With transition-state theory on optB88-vdW//r²SCAN+rVV10 (no better than guessing on published processes), we obtain for the initial uptake of bis(ethylcyclopentadienyl)ruthenium after the inhibitor benzotriazole (100 Pa; a layer with a one-molecule gap in each cell wherever it stays) on bare Cu(111) versus methylated amorphous SiO2 (SiOCH model) with 2.8 Si-CH3 per nm² and 1.4 OH per nm² (precursor partial pressure 10 Pa) (remark: r2SCAN+rVV10 missed its lab check on sticking probabilities; first steps on ideal surfaces, not a film's selectivity; one patch of a glass that a learned potential made; the limits are for a further step that takes 1 s or no time; the slab may have a lower form; this approach missed its lab check on selectivity; uptake on Cu(111) may be too high; uptake on SiOCH may be too high) a lower limit of log10 of the uptake rate on Cu(111) over that on SiOCH (150 °C) of -11.1 and a upper limit of log10 of the uptake rate on Cu(111) over that on SiOCH (150 °C) of -7.4.